1. LiC2 (P6/mmm): r2SCAN average volume per atom 7 Å³ per atom
2. Cs2PtIn4 (I4/mmm): r2SCAN+rVV10 mass density 5.18 g/cm^3, energy relative to competing phases 190 meV/atom, cohesive energy (E_coh) 2.82 eV per atom, density of states at the Fermi energy 0.54 per eV per atom
3. epsilon-Bi2O3 (Pccn), (110) slab, slab: large: the study of adsorption in HSE06 (starting from r2SCAN's structures) E_ads of OH (HSE06) 2.09 eV
4. Y6N5 (C2/m): r2SCAN enthalpy of formation -1.8 eV per atom
5. Ta8Pt2C7 (P4/mmm): r2SCAN enthalpy of formation -0.6 eV per atom
6. LuCuZn2O4 (R-3m): r2SCAN bulk modulus 140 GPa
7. W5ReSi12 (P2/m): r2SCAN mass density 9.97 g/cm^3, energy relative to competing phases 24 meV/atom, cohesive energy (E_coh) 6.04 eV per atom, density of states at the Fermi energy 0.17 per eV per atom
8. K2NaY2(AsO4)3 (I4_1/acd), Ge-on-As substitution (GeAs): the study of a defect (r2SCAN, against HSE06's band edges) dopant formation energy ΔEf at EF = E_VBM + Eg/2 0.70 eV
9. CuMg(OH)4 (P-1): r2SCAN+U+rVV10 bulk modulus 37 GPa
10. CuPaO3 (C2/m): r2SCAN enthalpy of formation -2.7 eV per atom
11. Ge2SiC (I-42d): HSE06 calculated direct gap Eg^dir 1.41 eV, calculated electronic band gap Eg with SOC included 1.35 eV, mass density 4.79 g/cm^3, energy relative to competing phases 543 meV/atom
12. NiAs-type IrSb: r2SCAN average volume per atom 20 Å³ per atom